Simulation summary

At the DD-PBE0 on HSE06 geometries level, a Mg dopant on a Hf site neighboring a F dopant on an O site in monoclinic HfO2 (charge 0, spin 1/2, on the O site with 3 Hf at a mean 2.08 Å, about C1 symmetry, nucleus: Hf with 7 O at 2.03 to 2.22 Å, 2.17 Å from the atom with the most spin) (remark: this charge is never the stable one; the isotropic part lacks core polarization) shows an isotropic hyperfine coupling constant of ¹⁷⁷Hf of -18.7 MHz and a dipolar ¹⁷⁷Hf hyperfine coupling constant T (A∥ = a_iso + 2T) of -0.80 MHz.